Crystal; Space group; Case; Theory; Result
AsGa3P2; Cc, monoclinic; -3% biaxial strain in the (001) plane; GW (G₀W₀@PBE); calculated minimum direct band gap 2.317 eV
GeN8Si5; Pm, monoclinic; +2.25% shear strain between [010] and [001]; DFT (PBEsol); "average nearest-neighbor distance 1.742 Å; shortest bond length from N to its first coordination sphere 1.720 Å; distance from nitrogen to the furthest atom in its first coordination sphere 1.833 Å"